crystal, symmetry, case, method, remark, result, measured
FeIr3Sn4, R3, -, DFT-PBEsol, not the ground state, calculated density 13.59 g cm⁻³; nearest-neighbor distance averaged over all atoms 2.672 Å; a-axis length 7.269 Å; lattice constant c 8.870 Å; mean distance d_avg of the 7 nearest atoms from the Fe site 2.735 Å, -
Sn2GeC, "Pm, monoclinic", -, DFT-PBE, -, calculated density 6.051 g cm⁻³; nearest-neighbor distance averaged over all atoms 2.210 Å; a-axis length 6.489 Å; unit-cell parameter b 3.627 Å; lattice constant c 11.37 Å; conventional unit cell angle β 97.61 deg, -
Rb2HgCrF6, "Fm-3m, cubic", -, DFT-PBE, doubtful, calculated density 4.358 g cm⁻³; a-axis length 9.357 Å; mean distance d_avg of the 6 nearest atoms from the Hg site 2.806 Å, -
LaMn2Ag3, "P6/mmm, hexagonal", -, DFT-PBEsol, -, calculated density 8.256 g cm⁻³; nearest-neighbor distance averaged over all atoms 2.791 Å; a-axis length 5.491 Å; lattice constant c 4.409 Å; mean distance d_avg of the 8 nearest atoms from the Ag site 2.730 Å, -
Au2S, "Pn-3m, cubic", -, DFT-PBE, -, calculated density 9.377 g cm⁻³, "density = 11 g/cm³ (cubic, 298 K)"
InCu, "Pm-3m, cubic", -, DFT-PBEsol, -, calculated density 8.832 g cm⁻³; nearest-neighbor distance averaged over all atoms 2.793 Å; a-axis length 3.225 Å; mean distance d_avg of the 8 nearest atoms from the Cu site 2.793 Å, -
Bi3Te2Se, "P-3m1, trigonal", -, PBE+D3(BJ), -, calculated density 8.279 g cm⁻³; nearest-neighbor distance averaged over all atoms 3.035 Å; a-axis length 4.357 Å; lattice constant c 23.45 Å; mean distance d_avg of the 3 nearest atoms from the Se site 2.896 Å, -
SnPtTe4, "P-3m1, trigonal", -, rVV10, -, calculated density 7.750 g cm⁻³; nearest-neighbor distance averaged over all atoms 2.913 Å; a-axis length 4.207 Å; lattice constant c 11.52 Å; mean distance d_avg of the 3 nearest atoms from the Te site 2.913 Å, -
Sr2BiNbO6, "Pmm2, orthorhombic", -, rVV10, -, calculated density 5.554 g cm⁻³; nearest-neighbor distance averaged over all atoms 2.112 Å; a-axis length 4.024 Å; unit-cell parameter b 7.823 Å; lattice constant c 5.444 Å; mean distance d_avg of the 6 nearest atoms from the Sr site 2.705 Å, -
Sc2O3, "R-3, rhombohedral", P = 4 GPa, DFT-r2SCAN, -, calculated density 3.787 g cm⁻³; nearest-neighbor distance averaged over all atoms 2.049 Å; minimum distance from Sc to any other atom 2.035 Å, "Sc2O3 (cubic, Ia-3) at ambient pressure: density = 3.864 g/cm³ (298 K)"
HfSi3O8, "C2, monoclinic", -, DFT-PBEsol, -, calculated density 3.009 g cm⁻³; nearest-neighbor distance averaged over all atoms 1.647 Å; a-axis length 7.498 Å; unit-cell parameter b 7.629 Å; lattice constant c 7.539 Å; conventional unit cell angle β 90.04 deg, -
ordered In0.5Ga0.5S, "I222, orthorhombic", -, DFT-PBE, -, calculated density 4.301 g cm⁻³; nearest-neighbor distance averaged over all atoms 2.573 Å; a-axis length 6.387 Å; unit-cell parameter b 7.719 Å; lattice constant c 7.788 Å; mean distance d_avg of the 2 nearest atoms from the S site 2.422 Å, -